Simulation summary

aqueous Si–N hydrolysis of the Si(OH)$_{3}$-NHSiH$_{3}$ cluster model of SiN_x with water as the attacking species, alt. to lowest path found, associative mechanism, pure H₂O, 2 additional explicit H₂O | DLPNO-CCSD(T)/CBS//B3LYP-D4 plus ωB97M-V/SMD solvation (remark: this method missed its lab check; ωB97M-V's Si-N barriers are far below those from measured etch rates) | Gibbs energy barrier at 25 °C (largest rise from the reactants or any minimum reached first) 116.0 kJ/mol
rutile tin dioxide (space group P4$_{2}$/mnm, tetragonal), Ni$_{\mathrm{Sn}}$, total spin moment of 3 μB in the -1 charge state and 2 μB in the -2 charge state | DD-r²SCAN (remark: the spin is unsure; such barriers missed their lab check, and real ones can be far lower) | classical capture barrier from the configuration-coordinate curves (electron capture at charge -1) 0.24 eV | Marcus capture barrier (electron capture at charge -1) 0.23 eV | classical capture barrier from the configuration-coordinate curves (hole capture at charge -2) 0.81 eV | Marcus capture barrier (hole capture at charge -2) 0.78 eV
zero-bias MIM junction of FE Hf$_{0.5}$Zr$_{0.5}$O$_{2}$(001) (Pca2_1) with W(110) on both sides, 8 cation planes thick, ordered alloy, bcc W strained to fit the film, abrupt single-domain model, polarization counted from cubic fluorite, with Nb in place of all the outermost cations and 1/2 O added for each outermost cation at its top interface, polarized toward the top interface | r²SCAN+rVV10 (remark: not checked against measurements) | out-of-plane electric field in the film (negative if it opposes the polarization) 0.6 MV/cm
O-vacancy–2H complex near the interface of an amorphous HfO$_{2}$ overlayer on monolayer WS$_{2}$, at a depth of 1.1 Å in amorphous HfO$_{2}$ from interface 1 | HISS (remark: one site in one model; the defect moves or rebonds away from this site; a lower structure may be missing; the passivant doesn't stay bonded at the defect; not checked against measurements) | binding energy (positive if bound) relative to 2 free H atoms (Fermi level at the VBM of monolayer WS2) 7.92 eV | binding energy (positive if bound) relative to 2 free H atoms (Fermi level at mid-gap of monolayer WS2) 5.77 eV